Calculated properties

NbMn (space group Pm-3m) / r2SCAN / net magnetic moment: 0.00 μB per atom
Sr2Y2Se5 (space group P4/mmm) / r2SCAN / net magnetic moment: 0.00 μB per atom
ZnSnO (space group P1) / r²SCAN+rVV10 / net magnetic moment: 0.00 μB per atom
Li2Mn(CO3)2(O2) (space group P-1) / r²SCANh / net magnetic moment: 0.00 μB per atom
SrCa₃Pb₂Sn₂Po₆Te₂ (space group Fmmm, orthorhombic) / r2SCAN / net magnetic moment: 0.00 μB per atom
Ga₃TiO₆ (space group Cmcm, orthorhombic) / r²SCAN+U / net magnetic moment: 0.00 μB per atom
NbWO₄ (space group P2₁, monoclinic) / r2SCAN / net magnetic moment: 0.00 μB per atom
Fe₂CoGa₅ (space group P4/mmm, tetragonal) / r2SCAN / net magnetic moment: 0.38 μB per atom